First-principles data

PtAl in P213, cubic, freestanding 3.9 nm thick membrane with (100) surface orientation, made, 32 atomic layers, both faces Al/Pt-terminated and cut 0.92 Å above the next Al/Pt layer, 300 K, current along the more conductive in-plane <100> axis, by projection on atomic spheres by r2SCAN -> proportion of conductance from surface states in the ballistic limit (weight within 5 Å of the surface exceeding 75%) 32 %